Simulation summary

compound, case, method, remark, result
(0001)-oriented α-Al₂O₃ with its surface hydroxylated to 15.3 bridging OH per nm², "Al atom (bonded to H and 2 C, and to O of the surface) of intact adsorbed AlHMe2, adsorbed at an areal density of 0.73/nm²", r²SCAN+rVV10, -, aluminum–hydrogen bond length 1.63 Å; shortest Al–C bond length 1.98 Å; longest Al–C bond length 1.99 Å; Al–O bond length to the surface 1.90 Å; height above the topmost non-hydrogen atom of the adsorbate-free surface 2.0 Å
clean NiSi(010) surface (indexed in Pnma with b as the shortest axis), "Al atom (in C3H10AlN; bonded to H and N, and to Ni and Si of the surface) of reacted AlH3(NMe3) (split into C3H11AlN (on Ni and Si) and H (on Si)), adsorbed at an areal density of 0.89/nm²", r²SCAN+rVV10, "the thin slab distorts; the surface is metastable, as it has a lower form; other products may be lower", aluminum–hydrogen bond length 1.80 Å; aluminum–nitrogen bond length 2.06 Å; Al–Ni bond length to the surface 2.35 Å; Al–Si bond length to the surface 2.41 Å; height above the topmost non-hydrogen atom of the adsorbate-free surface 1.2 Å
clean AlN(101̄0) slab, "surface Al atom (bonded to H and 3 N; 0.1 Å above the adsorbate-free surface's top heavy atom) beside reacted H2 (split into H (on N) and H (on Al)), adsorbed at an areal density of 1.08/nm²", r²SCAN+rVV10, other products may be lower, aluminum–hydrogen bond length 1.62 Å; shortest Al–N bond length 1.83 Å; longest Al–N bond length 1.95 Å
uncovered (111) face of aluminum, "surface Al atom (bonded to H and 6 Al; 0.4 Å above the adsorbate-free surface's top heavy atom) beside reacted HCl (split into Cl (on Al) and H (on Al)), adsorbed at an areal density of 0.91/nm²", r²SCAN+rVV10, other products may be lower, aluminum–hydrogen bond length 1.61 Å; lower end of the Al–Al bond-length range 2.85 Å; d_max(Al–Al) 2.86 Å